Simulation summary

r²SCAN+rVV10 predicts that tetragonal Hf<sub>0.5</sub>Zr<sub>0.5</sub>O<sub>2</sub> in P42/nmc with non-compensating O vacancies at 1.56% of the O sites (ε<sub>xx</sub> = ε<sub>yy</sub> = -2% referred to the polar phase's (111) plane, this phase's own lowest-energy orientation, one SQS realization, Hf<sub>16</sub>Zr<sub>16</sub>O<sub>63</sub>) (remark: the tetragonal cell is distorted, and is tetragonal only on average) has a mean net Bader charge of Hf of 2.73 e, a mean net Bader charge of Zr of 2.61 e and a mean net Bader charge of O of -1.36 e.
r²SCAN+rVV10 predicts that tetragonal (P42/nmc) Hf0.5Zr0.5O2 (clamped to the polar phase's (111) plane at -3% biaxial strain, in its own lowest orientation, one quasi-random Hf16Zr16O64 cell) (remark: the tetragonal cell is distorted, and is tetragonal only on average) has a mean net Bader charge of Hf of 2.72 e, a mean net Bader charge of Zr of 2.68 e and a mean net Bader charge of O of -1.35 e.
r²SCAN+rVV10 gives non-polar orthorhombic (Pbcn) HfO2 (stress-free) a mean net Bader charge of Hf of 2.74 e and a mean net Bader charge of O of -1.37 e.
r²SCAN+rVV10 gives substoichiometric polar Pca2_1 HfO<sub>2</sub> with uncompensated oxygen vacancies occupying 3.12% of the O sublattice (Hf<sub>32</sub>O<sub>62</sub> cell, film with (111) orientation at -2% equibiaxial strain) (remark: some Bader basins have no nucleus) a mean net Bader charge of Hf of 2.65 e and a mean net Bader charge of O of -1.36 e.
r²SCAN+rVV10 gives monoclinic (P21/c) Hf0.5Zr0.5O2 with uncompensated vacancies on 4.69% of the O sites (stress-free, one quasi-random Hf16Zr16O61 cell) a mean net Bader charge of Hf of 2.68 e, a mean net Bader charge of Zr of 2.48 e and a mean net Bader charge of O of -1.36 e.
r²SCAN+rVV10 gives substoichiometric polar Pca2_1 Hf<sub>0.5</sub>Zr<sub>0.5</sub>O<sub>2</sub> with uncompensated oxygen vacancies occupying 3.12% of the O sublattice ((001) growth plane, 0% biaxial strain, disorder represented by a single quasi-random Hf<sub>16</sub>Zr<sub>16</sub>O<sub>62</sub> supercell) a mean net Bader charge of Hf of 2.71 e, a mean net Bader charge of Zr of 2.55 e and a mean net Bader charge of O of -1.36 e.
r²SCAN+rVV10 predicts that polar orthorhombic (Pca21) HfO2 with uncompensated vacancies on 1.56% of the O sites ((001) film at 0% biaxial strain, Hf32O63 cell) has a mean net Bader charge of Hf of 2.69 e and a mean net Bader charge of O of -1.37 e.
r²SCAN+rVV10 predicts that tetragonal-phase Hf<sub>0.5</sub>Zr<sub>0.5</sub>O<sub>2</sub> (P42/nmc) with substitutional nitrogen on 9.38% of the anion sublattice and 4.69% of oxygen sites left empty as compensating vacancies (stress-free, Hf<sub>16</sub>Zr<sub>16</sub>O<sub>55</sub>N<sub>6</sub> SQS supercell, one configuration) has a mean net Bader charge of Hf of 2.70 e, a mean net Bader charge of Zr of 2.66 e, a mean net Bader charge of N of -1.79 e and a mean net Bader charge of O of -1.36 e.
r²SCAN+rVV10 predicts that non-polar orthorhombic (Pbcn) Hf0.5Zr0.5O2 with S on 3.12% of the anion sites (stress-free, Hf<sub>16</sub>Zr<sub>16</sub>O<sub>62</sub>S<sub>2</sub> SQS supercell, one configuration) has a mean net Bader charge of Hf of 2.71 e, a mean net Bader charge of Zr of 2.69 e, a mean net Bader charge of O of -1.36 e and a mean net Bader charge of S of -1.18 e.
r²SCAN+rVV10 gives polar orthorhombic (Pca21) Hf0.75Zr0.25O2 with uncompensated vacancies on 1.56% of the O sites (stress-free, one quasi-random Hf24Zr8O63 cell) a mean net Bader charge of Hf of 2.73 e, a mean net Bader charge of Zr of 2.55 e and a mean net Bader charge of O of -1.36 e.
r²SCAN+rVV10 predicts that monoclinic (P21/c) HfO2 with N on 3.12% of the anion sites and F on 3.12% of the anion sites (Hf<sub>32</sub>O<sub>60</sub>N<sub>2</sub>F<sub>2</sub> supercell, zero stress) has a mean net Bader charge of Hf of 2.71 e, a mean net Bader charge of O of -1.36 e, a mean net Bader charge of N of -1.75 e and a mean net Bader charge of F of -0.81 e.
DFT-r2SCAN predicts that amorphous-phase Hf<sub>41</sub>Si<sub>11</sub>N<sub>48</sub> (equal spin-up and spin-down densities imposed) (remark: a learned potential made the glass) has a mean Hf Bader charge of 2.19 e, a mean N Bader charge of -1.85 e and a mean Si Bader charge of -0.09 e.
r²SCAN+rVV10 predicts that tetragonal (P42/nmc) Hf0.5Zr0.5O2 with N on 3.12% of the anion sites and compensating vacancies on 1.56% of the O sites (stress-free, one quasi-random Hf16Zr16O61N2 cell) has a mean net Bader charge of Hf of 2.73 e, a mean net Bader charge of Zr of 2.68 e, a mean net Bader charge of O of -1.36 e and a mean net Bader charge of N of -1.76 e.
r²SCAN+rVV10 predicts that tetragonal-phase HfO<sub>2</sub> (P42/nmc) with substitutional nitrogen on 3.12% of the anion sublattice and 1.56% of oxygen sites left empty as compensating vacancies (clamping: polar-phase (111) plane at 0% biaxial strain, orientation: lowest in energy for this phase, cell: Hf<sub>32</sub>O<sub>61</sub>N<sub>2</sub>) (remark: the tetragonal cell is distorted, and is tetragonal only on average) has a mean net Bader charge of Hf of 2.72 e, a mean net Bader charge of O of -1.37 e and a mean net Bader charge of N of -1.79 e.
r²SCAN+rVV10 predicts that antipolar orthorhombic Pbca HfO<sub>2</sub> with 3.12% uncompensated O vacancies on the O sites (Hf<sub>32</sub>O<sub>62</sub> supercell, zero stress) has a mean net Bader charge of Hf of 2.65 e and a mean net Bader charge of O of -1.37 e.
r²SCAN+rVV10 gives monoclinic Hf<sub>0.75</sub>Zr<sub>0.25</sub>O<sub>2</sub> (P21/c) with uncompensated O vacancies on 3.12% of O sites (stress-free, Hf<sub>24</sub>Zr<sub>8</sub>O<sub>62</sub> SQS supercell, one configuration) a mean net Bader charge of Hf of 2.71 e, a mean net Bader charge of Zr of 2.39 e and a mean net Bader charge of O of -1.36 e.
r²SCAN+rVV10 gives monoclinic Hf<sub>0.25</sub>Zr<sub>0.75</sub>O<sub>2</sub> (P21/c) with uncompensated O vacancies on 1.56% of O sites (stress-free, Zr<sub>24</sub>Hf<sub>8</sub>O<sub>63</sub> SQS supercell, one configuration) a mean net Bader charge of Hf of 2.72 e, a mean net Bader charge of Zr of 2.63 e and a mean net Bader charge of O of -1.35 e.
r²SCAN+rVV10 gives substoichiometric polar Pca2_1 Hf<sub>0.75</sub>Zr<sub>0.25</sub>O<sub>2</sub> with uncompensated oxygen vacancies occupying 4.69% of the O sublattice (stress-free, Hf<sub>24</sub>Zr<sub>8</sub>O<sub>61</sub> SQS supercell, one configuration) a mean net Bader charge of Hf of 2.68 e, a mean net Bader charge of Zr of 2.37 e and a mean net Bader charge of O of -1.37 e.
r²SCAN+rVV10 gives non-polar orthorhombic (Pbcn) HfO2 with uncompensated vacancies on 4.69% of the O sites (Hf<sub>32</sub>O<sub>61</sub> supercell, zero stress) a mean net Bader charge of Hf of 2.62 e and a mean net Bader charge of O of -1.37 e.